Relaxed structures from a DFT study of the reaction Co(Me-amd)2* → Co(CH3NC(CH3)NCH2)(Me-amd)* + H* on Co/Si-terminated CoSi(100) precovered with 3.8 I per nm²

They can include metastable forms and reference structures, such as a clean host or a free molecule. Learned potentials proposed many of the starting structures, and made any amorphous part.

A slab (Co64I6Si64), relaxed in rev-vdW-DF2 with the first 64 atoms held:
134
Lattice="12.4992 0 0 0 12.4992 0 0 0 27.5" pbc="T T F"
Co 0 2.219 6
Co 6.25 2.219 6
Co 3.125 5.344 6
Co 9.374 5.344 6
Co 0 8.469 6
Co 6.25 8.469 6
Co 3.125 11.594 6
Co 9.374 11.594 6
Si 0.983 0 6.055
Si 7.232 0 6.055
Si 4.107 3.125 6.055
Si 10.357 3.125 6.055
Si 0.983 6.25 6.055
Si 7.232 6.25 6.055
Si 4.107 9.374 6.055
Si 10.357 9.374 6.055
Si 4.687 0.58 6.874
Si 10.937 0.58 6.874
Co 2.468 1.562 6.929
Co 8.718 1.562 6.929
Si 1.562 3.704 6.874
Si 7.812 3.704 6.874
Co 5.593 4.687 6.929
Co 11.842 4.687 6.929
Si 4.687 6.829 6.874
Si 10.937 6.829 6.874
Co 2.468 7.812 6.929
Co 8.718 7.812 6.929
Si 1.562 9.954 6.874
Si 7.812 9.954 6.874
Co 5.593 10.937 6.929
Co 11.842 10.937 6.929
Co 4.687 2.468 8.21
Co 10.937 2.468 8.21
Co 1.562 5.593 8.21
Co 7.812 5.593 8.21
Co 4.687 8.718 8.21
Co 10.937 8.718 8.21
Co 1.562 11.842 8.21
Co 7.812 11.842 8.21
Si 0.58 1.562 8.264
Si 6.829 1.562 8.264
Si 3.704 4.687 8.264
Si 9.954 4.687 8.264
Si 0.58 7.812 8.264
Si 6.829 7.812 8.264
Si 3.704 10.937 8.264
Si 9.954 10.937 8.264
Co 5.344 0 9.138
Co 11.594 0 9.138
Si 3.125 0.983 9.084
Si 9.374 0.983 9.084
Co 2.219 3.125 9.138
Co 8.469 3.125 9.138
Si 0 4.107 9.084
Si 6.25 4.107 9.084
Co 5.344 6.25 9.138
Co 11.594 6.25 9.138
Si 3.125 7.232 9.084
Si 9.374 7.232 9.084
Co 2.219 9.374 9.138
Co 8.469 9.374 9.138
Si 0 10.357 9.084
Si 6.25 10.357 9.084
Co 0.014 2.219 10.425
Co 6.27 2.223 10.415
Co 3.139 5.34 10.412
Co 9.387 5.341 10.425
Co 0.011 8.461 10.42
Co 6.262 8.47 10.42
Co 3.135 11.595 10.424
Co 9.39 11.594 10.421
Si 4.115 3.12 10.484
Si 10.364 3.12 10.49
Si 0.982 6.242 10.487
Si 7.237 6.243 10.478
Si 4.112 9.371 10.482
Si 10.355 9.365 10.486
Si 0.989 12.495 10.499
Si 7.237 12.492 10.483
Si 4.707 0.562 11.319
Si 10.946 0.56 11.308
Co 2.498 1.534 11.342
Co 8.736 1.546 11.326
Si 1.582 3.686 11.318
Si 7.816 3.678 11.332
Co 5.6 4.676 11.319
Co 11.866 4.654 11.343
Si 4.687 6.808 11.32
Si 10.951 6.802 11.322
Co 2.472 7.785 11.3
Co 8.73 7.78 11.331
Si 1.566 9.939 11.303
Si 7.828 9.928 11.324
Co 5.608 10.91 11.329
Co 11.859 10.901 11.305
Co 4.746 2.5 12.594
Co 10.995 2.483 12.611
Co 1.611 5.624 12.595
Co 7.839 5.598 12.585
Co 4.718 8.726 12.583
Co 10.959 8.727 12.591
Co 1.618 11.861 12.624
Co 7.841 11.852 12.587
Si 0.597 1.533 12.806
Si 6.835 1.517 12.798
Si 9.944 4.634 12.79
Si 3.706 4.653 12.799
Si 0.572 7.775 12.838
Si 6.822 7.757 12.787
Si 3.723 10.902 12.81
Si 9.95 10.891 12.835
Co 2.202 9.301 13.41
Co 11.581 12.416 13.408
Si 3.265 0.938 13.545
Si 9.482 0.901 13.474
Co 2.22 3.046 13.454
Co 8.479 2.987 13.499
Si 0.133 4.056 13.544
Si 6.34 4.053 13.54
Co 5.345 6.131 13.488
Co 11.571 6.155 13.464
Si 3.199 7.193 13.504
Si 9.471 7.154 13.54
Co 8.446 9.271 13.464
Si 0.09 10.294 13.452
Si 6.354 10.286 13.539
Co 5.344 12.412 13.452
I 2.492 2.093 15.865
I 7.64 3.334 15.887
I 11.837 5.175 15.868
I 4.478 6.55 15.86
I 8.689 8.291 15.87
I 5.592 11.452 15.863
